First-principles data

Compound; Case; Functional; Remark; Kinetic energy of the NH along the normal (at 5.41 fs) [eV]; Kinetic energy of the NH along the normal (at 12.38 fs) [eV]; Kinetic energy of the NH along the normal (at 25.77 fs) [eV]; Kinetic energy of the NH along the normal (at 45.09 fs) [eV]; Kinetic energy of the NH along the normal (at 74.13 fs) [eV]; Kinetic energy of the NH along the normal (at 109.61 fs) [eV]
structurally rearranged model of a-Si₃N₄ with F and NH species; recoil ejection of NH from the surface, COM kick to NH along the outward normal, E_recoil = 8.585 eV, 2 N-Si bonds to slab, group's N at depth 0.68 Å from topmost atom, A_cell = 1.16 nm², T = 0 K, one run; r2SCAN molecular dynamics; a learned potential made the glass; 5.90; 2.56; 0.62; 0.33; 0.17; 0.15